DFT results

At the DFT-LDA level, the (100) face of BLiMgN2 (space group I-4m2, #119) (11.3 Å film) shows an ionization potential of 5.08 eV. According to HSE, the (001) face of CsSe3Te (space group P21/c, #14) (6.5 Å film) has an ionization potential of 4.12 eV. At the r²SCAN level, the (11-20) face of Ca4ClIN2 (space group R-3m, #166) (5.5 Å film) shows an ionization potential of 3.01 eV. At the r2SCAN+D3(BJ)-ATM level, the (010) face of AlAsGa2Se3 (space group Cm, #8) (5.8 Å film) (remark: doubtful: the cell's symmetry or starting geometry may have kept it from a lower structure) shows an ionization potential of 5.16 eV. According to HSE, the (010) face of CdMg2O3 (space group Cc, #9) (10.1 Å film) has an ionization potential of 6.30 eV. At the r²SCAN level, the (110) face of half-Heusler AsCdNa (18.4 Å film) shows an ionization potential of 3.74 eV. According to r²SCAN, the (110) face of CaPSe3 (space group P21/c, #14) (9.0 Å film) has an ionization potential of 5.53 eV. According to r²SCAN, the (010) face of S3Y2 (space group Pnma, #62) (5.7 Å film) has an ionization potential of 5.92 eV. According to r²SCAN, a sheet of Pt2Se8SnTi has an ionization potential of 5.63 eV. According to MS-B86bl, the (110) face of HgTe2Zn (space group I-42d, #122) (13.4 Å film) has an ionization potential of 4.95 eV. At the HSEsol+SOC level, the (10-10) face of BiNa3Sb2Sr3 (space group P-62m, #189) (7.1 Å film) shows an ionization potential of 3.10 eV. According to optB88-vdW, the (11-20) face of AgCoH6K2 (space group P-3m1, #164) (8.4 Å film) has an ionization potential of 3.54 eV. At the vdW-DF2 level, a sheet of ClH2La shows an ionization potential of 6.81 eV. At the SCAN+rVV10 level, the (10-10) surface of Sr2CdO3 (space group P-3m1) (6.1 Å film) (remark: doubtful: the cells may differ in a second way, such as a distortion that only some of them made, so their differences needn't come from the stated change) shows an ionization potential of 4.67 eV. At the HLE16 level, the (11-20) surface of SrPb2Te3 (space group P-3m1) (4.6 Å film) shows an ionization potential of 5.89 eV. At the DFT-LDA level, the (11-20) face of Cs3F6Ga (space group R-3, #148) (6.7 Å film) shows an ionization potential of 6.52 eV. According to r2SCAN+D3(BJ), a sheet of HfSe4Te (space group C2/m, #12) (1 layer) has an ionization potential of 5.79 eV. At the HSE level, a sheet of S2Zr shows an ionization potential of 7.11 eV. At the HSEsol level, the (001) face of Cu2SSeTeZr (space group C2/m, #12) (14.0 Å film) shows an ionization potential of 4.67 eV. At the GGA-PBEsol level, the (110) face of HoO4P (space group I41/amd, #141) (4.9 Å film) shows an ionization potential of 6.67 eV. According to HISS, the (110) face of Pb2Se3Tl2 (space group C2/m, #12) (4.1 Å film) has an ionization potential of 5.19 eV. At the TASK level, the (010) face of AlInTe3 (space group Cc, #9) (19.3 Å film) shows an ionization potential of 5.30 eV. According to HSE, the (100) face of As2Ga2InSb (space group Imm2, #44) (4.2 Å film) has an ionization potential of 5.44 eV. According to PBEsol+D3(BJ), the (100) face of AgBr2I (space group C2/m, #12) (14.7 Å film) has an ionization potential of 5.56 eV.